Simulation summary

We ran WC on intermetallic TiAg2In [Fm-3m, cubic] and found that its average DOS within approximately ±0.2 eV of the Fermi level is 0.592 states/eV per atom and its ⟨vF⟩ is 3.783 10⁵ m/s.
We ran SevenNet-l3i5 (machine-learned potential) on Ti2PtNiGe2 (titanium platinum nickel germanide) [R3m, rhombohedral] and found that its formation energy from the elements is -0.80 eV/atom.
When MgY2SiO6 [R-3] is calculated with PBE0, the calculated Eg is 7.75 eV.
When intermetallic CuAgSn [P4/nmm, tetragonal] is calculated with DFT (r2SCAN), the basal-plane resistivity due to electron-phonon scattering at room temperature is 8.257 micro-ohm cm, the phonon contribution to the c-axis resistivity at room temperature is 10.88 micro-ohm cm, the electron-phonon mass enhancement parameter λ is 0.429 and the electron mean free path at room temperature is 11.50 nm.